Calculated properties

Calculations on Sn(100) on La2SiO5(−101) (X1 oxyorthosilicate structure) with r2SCAN+rVV10 yield a spacing of 2.24 Å.
Calculations on Ru(0001)/orthorhombic perovskite-structured CaSnO3(001) with r2SCAN+rVV10 (remark: this method failed a lab check: a work of adhesion's change between two substrates) yield a work of separation of 2.28 J/m², a work of adhesion (at most twice the metal's surface energy) of 2.28 J/m² and a contact angle of 107 degrees.
With r2SCAN+rVV10 with HSE06 band edges, we obtain for a hexagonal C(0001)/CaGeN2(100) Schottky contact, lattice match 2 (remark: this method failed a lab check: a barrier's change between two metals on one substrate) an electron barrier of 3.15 eV and a hole barrier of 0.862 eV.
With r2SCAN+rVV10, we obtain for In2AlP3 in I-4m2 a shear modulus of 39 GPa and a Young's modulus of 99 GPa.
Calculations on the CoSi2–BAs(001) interface with r2SCAN with HSE06 band edges (remark: this method failed a lab check: a barrier's change between two contacts on one III–V crystal; this method failed a lab check: a barrier's change between two nitrides or other such compounds on Si or Ge) yield an electron barrier of 1.62 eV and a hole barrier of 0.143 eV.
Calculations on Pm-3n V3Sn(100) on P21 HfZrO4(001) [ferroelectric hafnia (100)] with r2SCAN+rVV10 (remark: this method failed a lab check: work of separation) yield a work of separation of 2.50 J/m².
Calculations on Fm-3m TaN(100) on F-43m GaSb(100) with r2SCAN+rVV10 yield a shortest distance across of 2.55 Å and an interface dipole of -1.26 eV.
Calculations on a film of PtGe2(110) on Sr2TiO4(001) with r2SCAN+rVV10 yield a shortest distance across of 1.92 Å and an interface dipole of 2.88 eV.
Calculations on F-43m ZnTe(100) on I-4 ZnIn2Te4(100), fit 2 with r2SCAN+rVV10 with HSE06 band edges yield a valence offset (film less substrate) of 0.0457 eV and a conduction offset (film less substrate) of 0.633 eV.
Calculations on I-42d AgInS2(101) on P63/mmc WSe2(0001) with r2SCAN+rVV10 yield a work of separation of 0.266 J/m², a shortest distance across of 3.10 Å and an interface dipole of 0.289 eV.
With r2SCAN meta-GGA, we obtain for Cu2CdIn2Se5 in C222_1 an energy of formation of -0.59 eV/atom.
With r2SCAN+rVV10, we obtain for a film of MnAl(101) on Al4CO4(010) a shortest distance across of 1.86 Å and an interface dipole of 0.242 eV.
With r2SCAN meta-GGA, we obtain for β-strontium orthosilicate in P2_1/c a density of 4.54 g/cm³, an energy above competing phases of -59 meV/atom and a cohesive energy of 6.10 eV/atom. In the lab, Sr2SiO4 (orthorhombic, Pnma) shows a density of 4.5 g/cm³ (298 K).
With r2SCAN+rVV10, we obtain for P-3m1 PtSe2(0001) on R3m InSe(0001) a shortest distance across of 3.56 Å and an interface dipole of 0.0124 eV.
Calculations on an AlGaAs2(100) [zincblende (110)]/MgTe2(110) stack with r2SCAN+rVV10 with HSE06 band edges yield a valence offset (film less substrate) of 0.115 eV and a conduction offset (film less substrate) of 0.123 eV.
With r2SCAN+rVV10, we obtain for a film of InGaO3(0001) on CaCN2(11-20) a work of separation of 1.01 J/m², a shortest distance across of 1.92 Å and an interface dipole of 3.59 eV.